Calculated properties

[DFT (r2SCAN)] Sn₄Mg₄Ca₃ (#71): electric field gradient V_zz at Mg = -0.49 ×10²¹ V/m², η of the EFG at Mg = 0.37, Mg quadrupolar coupling constant C_Q (absolute value) = 2.34 MHz, highest NQR transition frequency for Mg = 0.685 MHz
[DFT (r2SCAN)] Mg14CuGa (P-6m2): copper 3d density of states at the Fermi energy per eV per copper atom = 0.048, gallium 4s density of states at the Fermi energy per eV per gallium atom = 0.073, gallium 4p density of states at the Fermi energy per eV per gallium atom = 0.40
[DFT (r2SCAN)] CaSc4Ag5 (P4/mmm): ε″ (interband, 0.5 eV) = 87, ε″ (interband, 0.75 eV) = 24, ε″ (interband, 1 eV) = 9.3, ε″ (interband, 1.25 eV) = 8.5, ε″ (interband, 1.5 eV) = 7.6, ε″ (interband, 2 eV) = 6.4
[DFT (r2SCAN)] Hf₈C₅N₃ (#166): Fermi-level density of states = 0.20 per eV per atom
[DFT (r2SCAN)] Ti₂ScN₂ (#71): real dielectric function ε_1(633 nm) = 1.7, optical dielectric constant (imaginary part, 633 nm) = 14
[r2SCAN+rVV10] RuIBr₂ (#38): ε″ (interband, 0.5 eV) = 1.4, ε″ (interband, 0.75 eV) = 1.8, ε″ (interband, 1 eV) = 0.83, ε″ (interband, 1.25 eV) = 0.66, ε″ (interband, 1.5 eV) = 2.4, ε″ (interband, 2 eV) = 4.9
[DFT (r2SCAN)] AuCu₆Pd (#187): nearest-neighbour Cu–Cu distance = 2.53 angstrom, Cu–Au nearest-neighbor distance = 2.62 angstrom, Pd–Cu nearest-neighbor distance = 2.62 angstrom
[DFT (r2SCAN)] W₂YNaO₈ (#82): electric field gradient V_zz at Na = -0.33 ×10²¹ V/m², η of the EFG at Na = 0.00, Na quadrupolar coupling constant C_Q (absolute value) = 0.840 MHz, highest NQR transition frequency for Na = 0.420 MHz, electric field gradient V_zz at Y = -3.57 ×10²¹ V/m², η of the EFG at Y = 0.00
[r2SCAN+rVV10 shifted to the HSE06 gap] Cd₂SbP₂I (#15): refractive index for 589 nm light polarised parallel to the b-axis = 3.49, refractive index for 589 nm light polarised parallel to the a-axis = 3.49, index of refraction at 589 nm for light polarized perpendicular to the ab-plane = 3.61
[r2SCAN+rVV10] La₄GeBiTe₂ (#10): Bi quadrupolar coupling constant C_Q (absolute value) = 51.6 MHz, highest NQR transition frequency for Bi = 8.31 MHz
[hybrid DFT (HSE06)] AlCaFrF₆ (#74): computed bandgap energy = 8.76 eV
[DFT (r2SCAN)] Ba2Cu2Te4O11Br2 (P-1): effective mass of holes in the [11̄0] direction = 0.76 m₀, effective mass of holes in the [110] direction = 2.0 m₀